[ωB97X-D3(BJ)] gaseous W(OMe), name: methoxotungsten (remark: a ground state's spin is unsure): zero-point energy correction = 1.128 eV, ω_min (harmonic) = 98 cm⁻¹, largest harmonic wavenumber = 3150 cm⁻¹
[ωB97X-D3(BJ)] gaseous YH(NHMe)2⁺, doublet, cation of: hydridobis(methylamido)yttrium: zero-point energy correction = 3.008 eV